First-principles data

r2SCAN predicts that Nb5Sn (Cmmm) has a permittivity at 633 nm (ε1) of -3.7 and a permittivity at 633 nm (ε2) of 26.
r2SCAN gives Ca5In6 (Immm) a permittivity at 633 nm (ε1) of -9.0 and a permittivity at 633 nm (ε2) of 11.
r2SCAN predicts that InZnZr (P6<sub>3</sub>/mmc) has a permittivity at 633 nm (ε1) of 4.6 and a permittivity at 633 nm (ε2) of 18.
r²SCAN+rVV10 predicts that VSe<sub>2</sub> (P6<sub>3</sub>/mmc) has a permittivity at 633 nm (ε1) of 3.8 and a permittivity at 633 nm (ε2) of 13.